First-principles data

Mn₃Hf₂N₄ [Cm, #8]; r2SCAN meta-GGA; volume per atom: 12.3 Å^3/atom